DFT results

At the DFT-HSE06 level, substitutional Y on the Zr site in polar orthorhombic ZrO<sub>2</sub> (with the pure elements as reservoirs) (remark: a hybrid suits this metal reservoir poorly; not checked against measurements) shows a formation energy with Fermi level in mid gap of 0.54 eV, a most stable charge with Fermi level in mid gap of -1 e, a formation energy with Fermi level at valence band top (charge +1) of 1.60 eV and a formation energy with Fermi level at valence band top (charge -1) of 3.30 eV.
According to r²SCAN with HSE06 band edges, substitutional W on the Al site in Y<sub>3</sub>Al<sub>5</sub>O<sub>12</sub> garnet (on the 16a site with 6 O neighbours at a mean 1.92 Å, with the pure elements as reservoirs) (remark: not checked against measurements) has a formation energy with Fermi level in mid gap of 4.17 eV and a most stable charge with Fermi level in mid gap of 2 e.
According to rev-vdW-DF2 with HSE06 band edges, substitutional Br on the O site in alpha-Al<sub>2</sub>O<sub>3</sub> (with the pure elements as reservoirs) (remark: not checked against measurements) has a formation energy with Fermi level in mid gap of 9.19 eV and a most stable charge with Fermi level in mid gap of 1 e.
At the rev-vdW-DF2 with HSE06 band edges level, substitutional Ni on the Al site in gallium aluminum nitride (GaAl<sub>7</sub>N<sub>8</sub>) [Cm, monoclinic] (an ordered alloy, on the 2a site with 4 N neighbours at a mean 1.90 Å, with the pure elements as reservoirs) (remark: not checked against measurements) shows a formation energy with Fermi level in mid gap of 5.28 eV and a most stable charge with Fermi level in mid gap of 0.00 e.
According to rev-vdW-DF2 with HSE06 band edges, substitutional B on the Cu site in copper oxide (Cu<sub>2</sub>O) [Pn-3m, cubic] (with the pure elements as reservoirs) (remark: not checked against measurements) has a formation energy with Fermi level in mid gap of 0.32 eV and a most stable charge with Fermi level in mid gap of 0.00 e.
According to DFT-HSE06, a B interstitial in β-Si<sub>3</sub>N<sub>4</sub> (with the pure elements as reservoirs) (remark: a lower state may be missing; the guest may have taken a host atom's site; not checked against measurements) has a formation energy with Fermi level in mid gap of 5.26 eV, a most stable charge with Fermi level in mid gap of 1 e, a formation energy with Fermi level at valence band top (charge +1) of 2.37 eV and a formation energy with Fermi level at valence band top (charge 0) of 5.86 eV.
According to DFT-HSE06, substitutional Zn on the B site in Al<sub>7</sub>BN<sub>8</sub> [Cm, monoclinic] (an ordered alloy, with the pure elements as reservoirs) (remark: not checked against measurements) has a formation energy with Fermi level in mid gap of 0.08 eV, a most stable charge with Fermi level in mid gap of -1 e, a formation energy with Fermi level at valence band top (charge 0) of 2.05 eV and a formation energy with Fermi level at valence band top (charge -1) of 2.61 eV.
According to r²SCAN with HSE06 band edges, substitutional S on the O site in hexagonal La<sub>2</sub>O<sub>3</sub> [P-3m1, trigonal] (on the 1a site with 6 La + 6 O neighbours at a mean 2.94 Å, with the pure elements as reservoirs) (remark: not checked against measurements) has a formation energy with Fermi level in mid gap of 2.21 eV and a most stable charge with Fermi level in mid gap of 0.00 e.
At the r²SCAN+rVV10 with HSE06 band edges level, a Fe interstitial in aluminum antimonide (AlSb) [F-43m, cubic] (with the pure elements as reservoirs) (remark: a lower state may be missing; not checked against measurements) shows a formation energy with Fermi level in mid gap of 2.13 eV and a most stable charge with Fermi level in mid gap of 1 e.
At the rev-vdW-DF2 with HSE06 band edges level, substitutional Pd on the Al site in wurtzite AlN (with the pure elements as reservoirs) (remark: not checked against measurements) shows a formation energy with Fermi level in mid gap of 7.23 eV and a most stable charge with Fermi level in mid gap of -1 e.
According to DFT-HSE06, a Cl interstitial in cubic SrTiO<sub>3</sub> [Pm-3m, cubic] (with the pure elements as reservoirs) (remark: a lower state may be missing; the guest may have taken a host atom's site; not checked against measurements) has a formation energy with Fermi level in mid gap of 3.82 eV, a most stable charge with Fermi level in mid gap of 1 e, a formation energy with Fermi level at valence band top (charge +1) of 2.16 eV and a formation energy with Fermi level at valence band top (charge -1) of 6.14 eV.
At the r²SCAN+rVV10 with HSE06 band edges level, Ge on Se's site in 2H-MoSe2 [P63/mmc] (with the pure elements as reservoirs) (remark: not checked against measurements) shows a formation energy with Fermi level in mid gap of 2.68 eV and a most stable charge with Fermi level in mid gap of -1 e.
At the r²SCAN with HSE06 band edges level, substitutional W on the Zr site in hafnium zirconium oxide (HfZrO<sub>4</sub>) [Cmmm, orthorhombic] (with the pure elements as reservoirs) (remark: not checked against measurements) shows a formation energy with Fermi level in mid gap of 4.32 eV and a most stable charge with Fermi level in mid gap of 2 e.
According to r²SCAN with HSE06 band edges, interstitial Zn in ferroelectric LiTaO3 [R3c] (with the pure elements as reservoirs) (remark: a lower state may be missing; the guest may have taken a host atom's site; not checked against measurements) has a formation energy with Fermi level in mid gap of -0.94 eV and a most stable charge with Fermi level in mid gap of 2 e.
According to DFT-HSE06, La on Si's site in HfSiO4 [I41/amd] (with the pure elements as reservoirs) (remark: a hybrid suits this metal reservoir poorly; not checked against measurements) has a formation energy with Fermi level in mid gap of 4.64 eV, a most stable charge with Fermi level in mid gap of -1 e, a formation energy with Fermi level at valence band top (charge +3) of 2.54 eV, a formation energy with Fermi level at valence band top (charge +2) of 3.21 eV, a formation energy with Fermi level at valence band top (charge +1) of 3.91 eV and a formation energy with Fermi level at valence band top (charge 0) of 6.04 eV.
According to rev-vdW-DF2 with HSE06 band edges, substitutional Mo on the Ge site in α-quartz GeO<sub>2</sub> [P3<sub>1</sub>21, trigonal] (with the pure elements as reservoirs) (remark: not checked against measurements) has a formation energy with Fermi level in mid gap of -0.77 eV and a most stable charge with Fermi level in mid gap of 2 e.
At the DFT-HSE06 level, substitutional As on the O site in tetragonal SnO (with the pure elements as reservoirs) (remark: an unsure finite-size correction; not checked against measurements) shows a formation energy with Fermi level in mid gap of 4.96 eV, a most stable charge with Fermi level in mid gap of -1 e and a formation energy with Fermi level at valence band top (charge -1) of 5.13 eV.
At the r²SCAN with HSE06 band edges level, substitutional B on the Ce site in ceria (CeO<sub>2</sub>) (with the pure elements as reservoirs) (remark: not checked against measurements) shows a formation energy with Fermi level in mid gap of 7.59 eV and a most stable charge with Fermi level in mid gap of -1 e.
At the rev-vdW-DF2 with HSE06 band edges level, substitutional Si on the Ti site in anatase (TiO<sub>2</sub>) (with the pure elements as reservoirs) (remark: not checked against measurements) shows a formation energy with Fermi level in mid gap of 1.76 eV and a most stable charge with Fermi level in mid gap of 0.00 e.
According to rev-vdW-DF2 with HSE06 band edges, substitutional La on the Sc site in cubic Sc<sub>2</sub>O<sub>3</sub> (on the 8a site with 6 O neighbours at a mean 2.12 Å, with the pure elements as reservoirs) (remark: not checked against measurements) has a formation energy with Fermi level in mid gap of 1.67 eV and a most stable charge with Fermi level in mid gap of 0.00 e.
According to rev-vdW-DF2 with HSE06 band edges, substitutional B on the O site in rhombohedral BaTiO<sub>3</sub> (with the pure elements as reservoirs) (remark: an unsure finite-size correction; not checked against measurements) has a formation energy with Fermi level in mid gap of 1.14 eV and a most stable charge with Fermi level in mid gap of 5 e.
At the rev-vdW-DF2 with HSE06 band edges level, a Cu interstitial in hafnium oxide (HfO<sub>2</sub>) [Pca2<sub>1</sub>, orthorhombic] (with the pure elements as reservoirs) (remark: a lower state may be missing; not checked against measurements) shows a formation energy with Fermi level in mid gap of 3.66 eV and a most stable charge with Fermi level in mid gap of 1 e.
At the DFT-HSE06 level, P on O's site in B-Nb2O5 [C2/c] (on the 4e site with 2 Nb neighbours at a mean 1.93 Å, with the pure elements as reservoirs) (remark: a lower state may be missing; an unsure finite-size correction; not checked against measurements) shows a formation energy with Fermi level in mid gap of -2.70 eV, a most stable charge with Fermi level in mid gap of 7 e and a formation energy with Fermi level at valence band top (charge +7) of -17.30 eV.
At the r²SCAN with HSE06 band edges level, substitutional Fe on the Al site in yttrium aluminum nitride (YAl<sub>3</sub>N<sub>4</sub>) [Cm, monoclinic] (an ordered alloy, on the 2a site with 4 N neighbours at a mean 1.96 Å, with the pure elements as reservoirs) (remark: not checked against measurements) shows a formation energy with Fermi level in mid gap of 2.92 eV and a most stable charge with Fermi level in mid gap of 0.00 e.
According to r²SCAN with HSE06 band edges, a K interstitial in sinoite (Si<sub>2</sub>ON<sub>2</sub>) (with the pure elements as reservoirs) (remark: a lower state may be missing; not checked against measurements) has a formation energy with Fermi level in mid gap of 0.13 eV and a most stable charge with Fermi level in mid gap of 1 e.
At the r²SCAN with HSE06 band edges level, a Ru interstitial in Ge-I (with the pure elements as reservoirs) (remark: an unsure finite-size correction; a lower state may be missing; not checked against measurements) shows a formation energy with Fermi level in mid gap of 3.30 eV and a most stable charge with Fermi level in mid gap of -1 e.
According to r²SCAN with HSE06 band edges, Si on C's site in C [Fd-3m] (with the pure elements as reservoirs) (remark: not checked against measurements) has a formation energy with Fermi level in mid gap of 4.22 eV and a most stable charge with Fermi level in mid gap of 0.00 e.
According to r²SCAN+rVV10 with HSE06 band edges, substitutional Sb on the As site in α-As<sub>2</sub>Te<sub>3</sub> [C2/m, monoclinic] (on the 4i site with 3 Te neighbours at a mean 2.67 Å, with the pure elements as reservoirs) (remark: not checked against measurements) has a formation energy with Fermi level in mid gap of -0.31 eV and a most stable charge with Fermi level in mid gap of 0.00 e.
According to r²SCAN with HSE06 band edges, substitutional Sn on the C site in 4H-SiC (on the 2b site with 4 Si neighbours at a mean 1.88 Å, with the pure elements as reservoirs) (remark: not converged with the cell's size; not checked against measurements) has a formation energy with Fermi level in mid gap of 8.50 eV and a most stable charge with Fermi level in mid gap of 0.00 e.
At the DFT-HSE06 level, Ga on Y's site in cubic Y2O3 [Ia-3] (on the 8a site with 6 O neighbours at a mean 2.28 Å, with the pure elements as reservoirs) (remark: a hybrid suits this metal reservoir poorly; not checked against measurements) shows a formation energy with Fermi level in mid gap of 5.75 eV, a most stable charge with Fermi level in mid gap of 0.00 e, a formation energy with Fermi level at valence band top (charge 0) of 5.75 eV and a formation energy with Fermi level at valence band top (charge -2) of 14.99 eV.
According to r²SCAN with HSE06 band edges, substitutional Nb on the Ga site in corundum-type Ga<sub>2</sub>O<sub>3</sub> (with the pure elements as reservoirs) (remark: not checked against measurements) has a formation energy with Fermi level in mid gap of -3.08 eV and a most stable charge with Fermi level in mid gap of 2 e.
At the rev-vdW-DF2 with HSE06 band edges level, substitutional Ru on the Ti site in lead zirconium titanium oxide (Pb<sub>2</sub>ZrTiO<sub>6</sub>) [R3m, rhombohedral] (with the pure elements as reservoirs) (remark: not checked against measurements) shows a formation energy with Fermi level in mid gap of 7.04 eV and a most stable charge with Fermi level in mid gap of 0.00 e.